Crystal  Case  Functional  Remark  Shift on doping of the fourth-lowest level into which the conduction band edge splits [eV]  Spectral weight of the fourth-lowest level into which the conduction band edge splits [%]
heavily S-doped 4H-SiC (P6_3mc) with 2.78% substitution on the Si sublattice (1.3×10²¹ cm⁻³)  neutral charge state, periodic dopant images, hexagonal site coordinated by 4 C, cell held at the pristine r2SCAN lattice, point symmetry m (Cs), SOC neglected  LAK on r2SCAN geometries  not checked against measurements; another form is close in energy, and other methods may prefer it  0.499  21